DFT results

We ran G0W0 with spin-orbit coupling on rhombohedral GaSi2P (R3m) and found that its calculated E_gap is 1.63 eV.
When Hf3TiBN3 (Pm-3m) is calculated with r2SCAN meta-GGA, the calculated E_gap is 0.00 eV.
We ran HSE06 hybrid DFT on orthorhombic indium titanium tantalum nitride (InTiTaN4) (Ima2) and found that its calculated E_gap is 1.70 eV.
When trigonal tin sulfide (SnS2) (P-3c1) is calculated with HSE06 hybrid DFT, the calculated E_gap is 2.36 eV. Experimentally, SnS2 (P-3m1) has a band gap of 2.17 eV.
We ran HSE06 hybrid DFT on Ta2O5 (C2) and found that its calculated E_gap is 3.80 eV. In the lab, Ta2O5 (phase not stated) shows a band gap of 4.2 eV (300 K).
We ran HSE06 hybrid DFT on LuTiNbO6 (Cm) and found that its calculated E_gap is 5.14 eV.
We ran HSE06 hybrid DFT on AlSbO4 (Pnc2) and found that its calculated E_gap is 4.10 eV.
We ran HSE06 hybrid DFT on trigonal KSnAsS (P3m1) and found that its calculated E_gap is 0.83 eV.
When orthorhombic sodium palladium arsenide (Na2PdAs2) (Cmcm) is calculated with HSE06 with spin-orbit coupling, the calculated E_gap is 0.87 eV.
When HgHCO3 (P21/c) is calculated with HSE06+D3, the calculated E_gap is 4.64 eV.
We ran HSE06+D3 on monoclinic palladium zirconium chloride (PdZrCl6) (C2/m) and found that its calculated E_gap is 2.77 eV.
We ran HSE06 hybrid DFT on monoclinic RbSbBr2F2 (P21/m) and found that its calculated E_gap is 4.22 eV.